According to r2SCAN, LiTi2O4 spinel has a crystallographic density D_x of 3.75 g/cc, a decomposition energy (negative if stable) of -11 meV/atom, a cohesive energy E_c of 6.29 eV/atom and an electronic density of states at the Fermi level N(E_F) of 0.28 per eV per atom.

According to r2SCAN+rVV10, CsLa2YTe4 in R-3m has a crystallographic density D_x of 5.74 g/cc, a decomposition energy (negative if stable) of 39 meV/atom, a cohesive energy E_c of 4.67 eV/atom and an electronic density of states at the Fermi level N(E_F) of 0.40 per eV per atom.

According to LDA, TiNb3Re2B4 in Amm2 has a crystallographic density D_x of 10.82 g/cc, a decomposition energy (negative if stable) of -17 meV/atom and an electronic density of states at the Fermi level N(E_F) of 0.33 per eV per atom.

At the r2SCAN+rVV10 level, OsGe2 in Cmce shows a crystallographic density D_x of 11.73 g/cc, a decomposition energy (negative if stable) of 104 meV/atom, a cohesive energy E_c of 5.54 eV/atom and an electronic density of states at the Fermi level N(E_F) of 0.07 per eV per atom. In the lab, OsGe2 (monoclinic, C2/m) shows a density of 11.9 g/cm³ (X-ray density).

At the PBEsol level, TaGe2 in P6222 shows a crystallographic density D_x of 11.42 g/cc, a decomposition energy (negative if stable) of -73 meV/atom and an electronic density of states at the Fermi level N(E_F) of 0.41 per eV per atom. In the lab, it shows a density of 11.392 g/cm³ (CrSi2 type, X-ray density).

At the r2SCAN level, Au12As in R-3 shows a crystallographic density D_x of 17.63 g/cc, a decomposition energy (negative if stable) of 74 meV/atom, a cohesive energy E_c of 3.31 eV/atom and an electronic density of states at the Fermi level N(E_F) of 0.28 per eV per atom.

At the r2SCAN level, Ba2La7As3S6 in I4/mmm shows a crystallographic density D_x of 5.39 g/cc, a cohesive energy E_c of 5.44 eV/atom and an electronic density of states at the Fermi level N(E_F) of 0.346 per eV per atom.

At the r2SCAN+rVV10 level, MgIn3As3Te in C2/m shows a crystallographic density D_x of 5.11 g/cc, a cohesive energy E_c of 3.13 eV/atom and an electronic density of states at the Fermi level N(E_F) of 0.156 per eV per atom.

At the r2SCAN level, Ho5Sc3Ir2Al2 in F-43m shows a crystallographic density D_x of 8.19 g/cc, a decomposition energy (negative if stable) of 39 meV/atom and an electronic density of states at the Fermi level N(E_F) of 0.50 per eV per atom.

At the PBEsol level, LuTiSi in I4/mmm shows a crystallographic density D_x of 7.40 g/cc, a decomposition energy (negative if stable) of 38 meV/atom and an electronic density of states at the Fermi level N(E_F) of 1.25 per eV per atom.

At the r2SCAN level, ThIrIn in P-62m shows a crystallographic density D_x of 13.14 g/cc, a decomposition energy (negative if stable) of -70 meV/atom, a cohesive energy E_c of 6.03 eV/atom and an electronic density of states at the Fermi level N(E_F) of 0.60 per eV per atom.

At the r2SCAN level, Ti6N7 in P3 (no spin) shows a crystallographic density D_x of 4.87 g/cc, a cohesive energy E_c of 6.53 eV/atom and an electronic density of states at the Fermi level N(E_F) of 0.159 per eV per atom.

At the r2SCAN level, zinc blende CdSe in F-43m shows a crystallographic density D_x of 5.52 g/cc, a decomposition energy (negative if stable) of -417 meV/atom and a cohesive energy E_c of 2.57 eV/atom. In experiments on CdSe (F-43m), the density is 5.66 g/cm³ (zinc blende). In experiments on CdSe (P63mc), the cohesive energy is 108.8 kcal/mol (atomization energy per formula unit).

At the r2SCAN level, LaOI in R-3m shows a crystallographic density D_x of 5.55 g/cc, a decomposition energy (negative if stable) of 132 meV/atom and a cohesive energy E_c of 5.62 eV/atom.

According to r2SCAN+rVV10, AgBi in Pmma (no spin) has a crystallographic density D_x of 10.83 g/cc, a cohesive energy E_c of 2.76 eV/atom and an electronic density of states at the Fermi level N(E_F) of 0.38 per eV per atom.

At the r2SCAN level, Ca9Ru2O9 in I4/mmm shows a crystallographic density D_x of 4.24 g/cc, a decomposition energy (negative if stable) of 162 meV/atom, a cohesive energy E_c of 5.58 eV/atom and an electronic density of states at the Fermi level N(E_F) of 0.14 per eV per atom.

According to r2SCAN+rVV10, Rb2NaLiCa4I12 in C2/m has a crystallographic density D_x of 3.68 g/cc, a decomposition energy (negative if stable) of 31 meV/atom and a cohesive energy E_c of 3.25 eV/atom.

According to r2SCAN, TiRu3Al2 in P-3m1 has a crystallographic density D_x of 8.22 g/cc, a decomposition energy (negative if stable) of -8 meV/atom, a cohesive energy E_c of 5.93 eV/atom and an electronic density of states at the Fermi level N(E_F) of 0.55 per eV per atom.

According to r2SCAN+rVV10, Sb2TeSe2 in R-3m has a crystallographic density D_x of 6.05 g/cc, a decomposition energy (negative if stable) of 48 meV/atom and a cohesive energy E_c of 2.87 eV/atom.

According to r2SCAN, Hf3BN2 in Immm has a crystallographic density D_x of 12.88 g/cc, a decomposition energy (negative if stable) of 10 meV/atom, a cohesive energy E_c of 7.38 eV/atom and an electronic density of states at the Fermi level N(E_F) of 0.21 per eV per atom.

According to r2SCAN, Ni3AuGe4 in Pm has a crystallographic density D_x of 9.25 g/cc, a decomposition energy (negative if stable) of 70 meV/atom, a cohesive energy E_c of 4.24 eV/atom and an electronic density of states at the Fermi level N(E_F) of 0.41 per eV per atom.

At the rev-vdW-DF2 level, PbSe in Cmcm shows a crystallographic density D_x of 8.26 g/cc and a decomposition energy (negative if stable) of 45 meV/atom. When PbSe (Fm-3m) is measured, the density is 8.15 g/cm³ (300 K).

At the r2SCAN level, ScTa2C3 in C2/m shows a crystallographic density D_x of 10.74 g/cc, a decomposition energy (negative if stable) of -15 meV/atom, a cohesive energy E_c of 7.97 eV/atom and an electronic density of states at the Fermi level N(E_F) of 0.23 per eV per atom.

According to r2SCAN+rVV10, RhPb in P6/mmm has a crystallographic density D_x of 12.46 g/cc, a decomposition energy (negative if stable) of 8 meV/atom, a cohesive energy E_c of 4.60 eV/atom and an electronic density of states at the Fermi level N(E_F) of 0.32 per eV per atom.